- Ba2BiInSe5 (space group Cmc21, No. 36): r²SCAN+rVV10 rms displacement of Ba along the a axis at 298 K 0.096 Å, √⟨u_b²⟩ of Ba at 298 K 0.118 Å, rms vibrational amplitude of barium in the c direction at 298 K 0.118 Å, rms displacement of Bi along the a axis at 298 K 0.104 Å, √⟨u_b²⟩ of Bi at 298 K 0.109 Å, rms vibrational amplitude of bismuth in the c direction at 298 K 0.113 Å
- NbO2F (space group Cc, No. 9): r²SCAN rms displacement of F along the a axis at 298 K 0.125 Å, √⟨u_b²⟩ of F at 298 K 0.107 Å, rms vibrational amplitude of fluorine in the c direction at 298 K 0.122 Å
- RbV(HPO3)2 (space group Cmc21, No. 36): r²SCAN+U rms displacement of Rb along the a axis at 298 K 0.125 Å, √⟨u_b²⟩ of Rb at 298 K 0.127 Å, rms vibrational amplitude of rubidium in the c direction at 298 K 0.125 Å, rms displacement of V along the a axis at 298 K 0.068 Å, √⟨u_b²⟩ of V at 298 K 0.070 Å, rms vibrational amplitude of vanadium in the c direction at 298 K 0.107 Å
- Bi3Mn4O12(NO3) (space group P312, No. 149): r²SCAN+U+rVV10 rms vibrational amplitude of bismuth in the c direction at 298 K 0.072 Å, rms vibrational amplitude of bismuth in a direction perpendicular to c at 298 K 0.076 Å, rms vibrational amplitude of manganese in the c direction at 298 K 0.075 Å, rms vibrational amplitude of manganese in a direction perpendicular to c at 298 K 0.059 Å, rms vibrational amplitude of nitrogen in the c direction at 298 K 0.134 Å, rms vibrational amplitude of nitrogen in a direction perpendicular to c at 298 K 0.103 Å
- TlLu(CO3)2 (space group C2/c, No. 15): r²SCAN rms displacement of Tl along the a axis at 298 K 0.136 Å, √⟨u_b²⟩ of Tl at 298 K 0.119 Å, rms vibrational amplitude of thallium in the c direction at 298 K 0.182 Å, rms displacement of Lu along the a axis at 298 K 0.085 Å, √⟨u_b²⟩ of Lu at 298 K 0.076 Å, rms vibrational amplitude of lutetium in the c direction at 298 K 0.105 Å
- YAgTe2O8 (space group I-4): r²SCAN rms vibrational amplitude of oxygen in the c direction at 298 K 0.099 Å, rms vibrational amplitude of oxygen in a direction perpendicular to c at 298 K 0.103 Å
- RbPbIO6 (space group P6322, No. 182): r²SCAN rms vibrational amplitude of rubidium in the c direction at 298 K 0.116 Å, rms vibrational amplitude of rubidium in a direction perpendicular to c at 298 K 0.148 Å, rms vibrational amplitude of lead in the c direction at 298 K 0.131 Å, rms vibrational amplitude of lead in a direction perpendicular to c at 298 K 0.083 Å, rms vibrational amplitude of iodine in the c direction at 298 K 0.114 Å, rms vibrational amplitude of iodine in a direction perpendicular to c at 298 K 0.081 Å
- InAlSe3 (space group Cmc21, No. 36): r²SCAN+rVV10 rms displacement of Se along the a axis at 298 K 0.105 Å, √⟨u_b²⟩ of Se at 298 K 0.117 Å, rms vibrational amplitude of selenium in the c direction at 298 K 0.107 Å
- BaGeB2S6 (space group P1, No. 1): r²SCAN rms displacement of Ba along the a axis at 298 K 0.109 Å, √⟨u_b²⟩ of Ba at 298 K 0.120 Å, rms vibrational amplitude of barium in the c direction at 298 K 0.117 Å, rms displacement of Ge along the a axis at 298 K 0.087 Å, √⟨u_b²⟩ of Ge at 298 K 0.085 Å, rms vibrational amplitude of germanium in the c direction at 298 K 0.078 Å
- CdSeO4 (space group Pmn21, No. 31): r²SCAN rms displacement of O along the a axis at 298 K 0.128 Å, √⟨u_b²⟩ of O at 298 K 0.122 Å, rms vibrational amplitude of oxygen in the c direction at 298 K 0.118 Å
- Cu3TeS3Cl (space group R3m): r²SCAN rms vibrational amplitude of chlorine in the c direction at 298 K 0.116 Å, rms vibrational amplitude of chlorine in a direction perpendicular to c at 298 K 0.123 Å
- ZnMnS2 (space group P3m1, No. 156): r²SCAN rms vibrational amplitude of zinc in the c direction at 298 K 0.113 Å, rms vibrational amplitude of zinc in a direction perpendicular to c at 298 K 0.109 Å, rms vibrational amplitude of manganese in the c direction at 298 K 0.108 Å, rms vibrational amplitude of manganese in a direction perpendicular to c at 298 K 0.118 Å, rms vibrational amplitude of sulfur in the c direction at 298 K 0.100 Å, rms vibrational amplitude of sulfur in a direction perpendicular to c at 298 K 0.104 Å
- Cu2MnSnSe2S2 (space group C2, No. 5): r²SCAN rms displacement of S along the a axis at 298 K 0.102 Å, √⟨u_b²⟩ of S at 298 K 0.106 Å, rms vibrational amplitude of sulfur in the c direction at 298 K 0.107 Å
- ordered AgAlTe1.5S0.5 (space group C2, No. 5): r²SCAN+rVV10 rms displacement of Ag along the a axis at 298 K 0.175 Å, √⟨u_b²⟩ of Ag at 298 K 0.163 Å, rms vibrational amplitude of silver in the c direction at 298 K 0.180 Å, rms displacement of Al along the a axis at 298 K 0.110 Å, √⟨u_b²⟩ of Al at 298 K 0.117 Å, rms vibrational amplitude of aluminum in the c direction at 298 K 0.115 Å
- Cu2InAlSe2S2 (space group C2): r²SCAN rms displacement of Al along the a axis at 298 K 0.096 Å, √⟨u_b²⟩ of Al at 298 K 0.094 Å, rms vibrational amplitude of aluminum in the c direction at 298 K 0.098 Å, rms displacement of Se along the a axis at 298 K 0.097 Å, √⟨u_b²⟩ of Se at 298 K 0.098 Å, rms vibrational amplitude of selenium in the c direction at 298 K 0.100 Å
- AgCoRhF6 (space group P312, No. 149): r²SCAN+U rms vibrational amplitude of fluorine in the c direction at 298 K 0.153 Å, rms vibrational amplitude of fluorine in a direction perpendicular to c at 298 K 0.126 Å
- Cs2Mo3O9(SeO3) (space group P63, No. 173): r²SCAN rms vibrational amplitude of oxygen in the c direction at 298 K 0.123 Å, rms vibrational amplitude of oxygen in a direction perpendicular to c at 298 K 0.111 Å
- MnAl2Se3S (space group P1): r²SCAN rms displacement of Mn along the a axis at 298 K 0.113 Å, √⟨u_b²⟩ of Mn at 298 K 0.111 Å, rms vibrational amplitude of manganese in the c direction at 298 K 0.123 Å, rms displacement of Al along the a axis at 298 K 0.104 Å, √⟨u_b²⟩ of Al at 298 K 0.104 Å, rms vibrational amplitude of aluminum in the c direction at 298 K 0.101 Å
- AgZnAsS3 (space group Cc, No. 9): r²SCAN rms displacement of As along the a axis at 298 K 0.110 Å, √⟨u_b²⟩ of As at 298 K 0.099 Å, rms vibrational amplitude of arsenic in the c direction at 298 K 0.098 Å, rms displacement of S along the a axis at 298 K 0.103 Å, √⟨u_b²⟩ of S at 298 K 0.104 Å, rms vibrational amplitude of sulfur in the c direction at 298 K 0.112 Å
- CdAsP (space group I212121, No. 24): r²SCAN rms displacement of Cd along the a axis at 298 K 0.102 Å, √⟨u_b²⟩ of Cd at 298 K 0.134 Å, rms vibrational amplitude of cadmium in the c direction at 298 K 0.133 Å, rms displacement of As along the a axis at 298 K 0.091 Å, √⟨u_b²⟩ of As at 298 K 0.095 Å, rms vibrational amplitude of arsenic in the c direction at 298 K 0.096 Å
- LiAlP2S6 (space group C2/c, No. 15): r²SCAN+rVV10 rms displacement of Li along the a axis at 298 K 0.142 Å, √⟨u_b²⟩ of Li at 298 K 0.134 Å, rms vibrational amplitude of lithium in the c direction at 298 K 0.214 Å, rms displacement of Al along the a axis at 298 K 0.094 Å, √⟨u_b²⟩ of Al at 298 K 0.090 Å, rms vibrational amplitude of aluminum in the c direction at 298 K 0.126 Å
- TlVO2(SO4)·3H2O (space group P21, No. 4): r²SCAN rms displacement of H along the a axis at 298 K 0.182 Å, √⟨u_b²⟩ of H at 298 K 0.188 Å, rms vibrational amplitude of hydrogen in the c direction at 298 K 0.185 Å, rms displacement of S along the a axis at 298 K 0.081 Å, √⟨u_b²⟩ of S at 298 K 0.107 Å, rms vibrational amplitude of sulfur in the c direction at 298 K 0.106 Å
- Na2PtF6 (space group P321, No. 150): r²SCAN rms vibrational amplitude of sodium in the c direction at 298 K 0.139 Å, rms vibrational amplitude of sodium in a direction perpendicular to c at 298 K 0.134 Å, rms vibrational amplitude of platinum in the c direction at 298 K 0.127 Å, rms vibrational amplitude of platinum in a direction perpendicular to c at 298 K 0.110 Å, rms vibrational amplitude of fluorine in the c direction at 298 K 0.168 Å, rms vibrational amplitude of fluorine in a direction perpendicular to c at 298 K 0.151 Å
- CuGaI3Br (space group P1): r²SCAN+rVV10 rms displacement of Cu along the a axis at 298 K 0.172 Å, √⟨u_b²⟩ of Cu at 298 K 0.175 Å, rms vibrational amplitude of copper in the c direction at 298 K 0.167 Å, rms displacement of Ga along the a axis at 298 K 0.140 Å, √⟨u_b²⟩ of Ga at 298 K 0.143 Å, rms vibrational amplitude of gallium in the c direction at 298 K 0.132 Å
- Ti3NbC4 (space group Cmmm): r²SCAN rms displacement of C along the a axis at 298 K 0.057 Å, √⟨u_b²⟩ of C at 298 K 0.057 Å, rms vibrational amplitude of carbon in the c direction at 298 K 0.057 Å
- Ba2CaSi4B2O14 (space group I-42m): r²SCAN rms vibrational amplitude of barium in the c direction at 298 K 0.094 Å, rms vibrational amplitude of barium in a direction perpendicular to c at 298 K 0.089 Å, rms vibrational amplitude of calcium in the c direction at 298 K 0.077 Å, rms vibrational amplitude of calcium in a direction perpendicular to c at 298 K 0.084 Å, rms vibrational amplitude of silicon in the c direction at 298 K 0.074 Å, rms vibrational amplitude of silicon in a direction perpendicular to c at 298 K 0.068 Å
- LaCoN3 (space group P-1, No. 2): r²SCAN rms displacement of N along the a axis at 298 K 0.126 Å, √⟨u_b²⟩ of N at 298 K 0.104 Å, rms vibrational amplitude of nitrogen in the c direction at 298 K 0.105 Å
- Ba2ScGaSe5 (space group Cmc21, No. 36): r²SCAN+rVV10 rms displacement of Ga along the a axis at 298 K 0.098 Å, √⟨u_b²⟩ of Ga at 298 K 0.107 Å, rms vibrational amplitude of gallium in the c direction at 298 K 0.112 Å, rms displacement of Se along the a axis at 298 K 0.096 Å, √⟨u_b²⟩ of Se at 298 K 0.106 Å, rms vibrational amplitude of selenium in the c direction at 298 K 0.106 Å
- NaC2O3N2H3 (space group P21/m, No. 11): r²SCAN rms displacement of Na along the a axis at 298 K 0.138 Å, √⟨u_b²⟩ of Na at 298 K 0.139 Å, rms vibrational amplitude of sodium in the c direction at 298 K 0.140 Å, rms displacement of C along the a axis at 298 K 0.118 Å, √⟨u_b²⟩ of C at 298 K 0.171 Å, rms vibrational amplitude of carbon in the c direction at 298 K 0.097 Å
- NbO2I (space group Pnma): r²SCAN+rVV10 rms displacement of Nb along the a axis at 298 K 0.081 Å, √⟨u_b²⟩ of Nb at 298 K 0.063 Å, rms vibrational amplitude of niobium in the c direction at 298 K 0.060 Å, rms displacement of O along the a axis at 298 K 0.101 Å, √⟨u_b²⟩ of O at 298 K 0.087 Å, rms vibrational amplitude of oxygen in the c direction at 298 K 0.095 Å
- YMn3(BO3)4 (space group R3): r²SCAN+U rms vibrational amplitude of yttrium in the c direction at 298 K 0.071 Å, rms vibrational amplitude of yttrium in a direction perpendicular to c at 298 K 0.073 Å, rms vibrational amplitude of manganese in the c direction at 298 K 0.067 Å, rms vibrational amplitude of manganese in a direction perpendicular to c at 298 K 0.064 Å, rms vibrational amplitude of boron in the c direction at 298 K 0.085 Å, rms vibrational amplitude of boron in a direction perpendicular to c at 298 K 0.068 Å
- NbP2S6 (space group P1): r²SCAN+rVV10 rms displacement of S along the a axis at 298 K 0.107 Å, √⟨u_b²⟩ of S at 298 K 0.107 Å, rms vibrational amplitude of sulfur in the c direction at 298 K 0.121 Å